Computed values

delta-WN (P-6m2) by PBEsol (remark: without LO-TO splitting) => top zone-centre optical mode 483 cm^-1